Computed values

We ran PBEsol + dilute-defect thermodynamics on a Ta vacancy (V(Ta)) in Al3Ta (I4/mmm) (D0_22 structure) (remark: the same calculation in r2SCAN missed its lab check on diffusion in compounds) and found that its effective (Arrhenius) formation energy at 300 °C (stoichiometric crystal) is 1.29 eV, its effective (Arrhenius) formation energy at 300 °C (0.2 at.% excess Al) is 0.00 eV and its effective (Arrhenius) formation energy at 300 °C (0.2 at.% excess Ta) is 2.26 eV.
We ran r2SCAN + dilute-defect thermodynamics on an Al vacancy (V(Al)) in Al3Zr (I4/mmm) (ZrAl3 prototype, Wyckoff site with 4 equivalent positions per conventional cell, site symmetry -4m2) (remark: this method missed its lab check on diffusion in compounds) and found that its effective (Arrhenius) formation energy at 300 °C (stoichiometric crystal) is 2.11 eV, its effective (Arrhenius) formation energy at 300 °C (0.2 at.% excess Al) is 2.64 eV and its effective (Arrhenius) formation energy at 300 °C (0.2 at.% excess Zr) is 1.70 eV.